DFT results

When the Mg-Cu compound Mg₅Cu in P6̄2m is calculated with LDA, the density of states N(E) averaged over approximately EF ± 0.2 eV is 0.256 states/eV per atom.

We ran PBEsol on the (010) surface plane of CoTi₂S₄ (cobalt titanium sulfide) in C2/m (5.0 Å film) and found that its density of states N(E) averaged over approximately EF ± 0.2 eV is 0.641 states/eV per atom, its spin polarization near the Fermi level is -28.64 % and its largest local spin magnetic moment μ_spin is 1.380 Bohr magnetons.

When the (110) surface plane of Pt-Cu-Al compound Pt₃CuAl₂ in P4/mmm (6.0 Å film) is calculated with HSE12s+SOC (remark: doubtful), the density of states N(E) averaged over approximately EF ± 0.2 eV is 0.393 states/eV per atom.

When the (110) surface plane of V-Fe-Ga compound V₄Fe₅Ga in P4/mmm (6.0 Å film) is calculated with PBEsol, the density of states N(E) averaged over approximately EF ± 0.2 eV is 0.879 states/eV per atom, the spin polarization near the Fermi level is -11.68 % and the largest local spin magnetic moment μ_spin is 0.269 Bohr magnetons.

We ran TM on the (010) surface of Ca2N2S in C2/c (5.8 Å film) and found that its density of states N(E) averaged over approximately EF ± 0.2 eV is 0.502 states/eV per atom.

When the (001) surface plane of Ta₂WC₃ (tantalum tungsten carbide) in I4/mmm (19.8 Å film) is calculated with r²SCAN, the density of states N(E) averaged over approximately EF ± 0.2 eV is 0.348 states/eV per atom.

When WO₂ (tungsten oxide) in Fm3̄m is calculated with optB86b-vdW, the density of states N(E) averaged over approximately EF ± 0.2 eV is 1.482 states/eV per atom and the average electron speed at the Fermi level is 2.013 10⁵ m/s.

We ran HSE12 on the Fe-Ga compound Fe₃Ga₂ in R3̄m and found that its density of states N(E) averaged over approximately EF ± 0.2 eV is 0.193 states/eV per atom, its spin polarization near the Fermi level is -13.38 % and its largest local spin magnetic moment μ_spin is 2.979 Bohr magnetons.

When the (100) surface plane of Hf-Zr-Mn compound Hf₃Zr₂Mn in Cmmm (9.7 Å film) is calculated with PBEsol, the density of states N(E) averaged over approximately EF ± 0.2 eV is 1.298 states/eV per atom.

When a (112̄0)-oriented ordered ZrSb₀.₅P₀.₅ surface in P6₃/mmc (5.7 Å film) is calculated with PBEsol (remark: doubtful), the density of states N(E) averaged over approximately EF ± 0.2 eV is 0.275 states/eV per atom.

When Ir8Al in I4/mmm is calculated with TM, the density of states N(E) averaged over approximately EF ± 0.2 eV is 1.063 states/eV per atom.

When the Zr-Ir-Pd-Al compound Zr₃Ir₂PdAl₃ in P6̄2m is calculated with optB88-vdW, the density of states N(E) averaged over approximately EF ± 0.2 eV is 0.423 states/eV per atom.

We ran HSE06 on DyNiSi₂ (dysprosium nickel silicide) in Cmcm (remark: not the ground state) and found that its density of states N(E) averaged over approximately EF ± 0.2 eV is 0.282 states/eV per atom, its spin polarization near the Fermi level is -1.96 % and its largest local spin magnetic moment μ_spin is 5.057 Bohr magnetons.

We ran MVS on a (100) film of Sc2Pt5Zn (about 8 Å thick (on the ordered crystal's own axes)) and found that its density of states N(E) averaged over approximately EF ± 0.2 eV is 0.342 states/eV per atom.

When the (110) surface plane of V-Cr compound V₃Cr in P4/mmm (8.2 Å film) is calculated with r²SCAN, the density of states N(E) averaged over approximately EF ± 0.2 eV is 1.131 states/eV per atom.

We ran HSE06 on the (101̄0) surface plane of Sr-Pd-In compound SrPdIn in P6̄2m (6.5 Å film) (remark: doubtful) and found that its density of states N(E) averaged over approximately EF ± 0.2 eV is 0.335 states/eV per atom.

When the La-Pt-Sn compound La₂PtSn₂ in C2/m is calculated with r²SCAN, the density of states N(E) averaged over approximately EF ± 0.2 eV is 0.545 states/eV per atom.

When Heusler Zr₂TiAl is calculated with LDA, the density of states N(E) averaged over approximately EF ± 0.2 eV is 1.481 states/eV per atom, the average electron speed at the Fermi level is 1.871 10⁵ m/s, the spin polarization near the Fermi level is 13.57 % and the largest local spin magnetic moment μ_spin is 0.639 Bohr magnetons.

When the (112̄0) surface plane of PdSnSe₂ (palladium tin selenide) in R3̄m (5.9 Å film) is calculated with r²SCAN, the density of states N(E) averaged over approximately EF ± 0.2 eV is 0.593 states/eV per atom.

When the (010) surface of FeCo5 in Cmmm (10.5 Å film) is calculated with r²SCAN, the density of states N(E) averaged over approximately EF ± 0.2 eV is 0.597 states/eV per atom, the spin polarization near the Fermi level is -69.21 % and the largest local spin magnetic moment μ_spin is 2.942 Bohr magnetons.

We ran r²SCAN on the (100) surface of SrMnNiGe2 in I-4m2 (4.1 Å film) and found that its density of states N(E) averaged over approximately EF ± 0.2 eV is 0.509 states/eV per atom, its spin polarization near the Fermi level is -12.87 % and its largest local spin magnetic moment μ_spin is 4.055 Bohr magnetons.

When the (10-10) surface of Y3RhAl3Sn2 in P-62m (6.2 Å film) is calculated with r²SCAN+SOC, the density of states N(E) averaged over approximately EF ± 0.2 eV is 0.665 states/eV per atom.

When the (100) surface of U2TlSe6 in Immm (3.9 Å film) is calculated with r²SCAN, the density of states N(E) averaged over approximately EF ± 0.2 eV is 0.400 states/eV per atom, the spin polarization near the Fermi level is 48.19 % and the largest local spin magnetic moment μ_spin is 2.226 Bohr magnetons.

When the (100) surface plane of LaRh₂P₂ (lanthanum rhodium phosphide) in I4/mmm (8.3 Å film) is calculated with HISS, the density of states N(E) averaged over approximately EF ± 0.2 eV is 0.393 states/eV per atom.